{"compound": "2H-WSe2 (space group P63/mmc) with Os replacing 4.17% of the W atoms (6.7×10²⁰ cm⁻³)", "system": "bulk layered crystal, periodic array of neutral dopants, at the undoped r2SCAN+rVV10 lattice, site symmetry mm2", "method": "r2SCAN+rVV10", "remark": "not checked against measurements", "mean nearest-neighbor distance of Os [Å]": 2.507, "shortest nearest-neighbor distance of Os [Å]": 2.437, "longest nearest-neighbor distance of Os [Å]": 2.542, "displacement of Os from the lattice site [Å]": 0.32, "mean nearest-neighbor distance of the replaced atom in the undoped host [Å]": 2.533, "mean linear lattice strain if the cell were freed [%]": 0.039}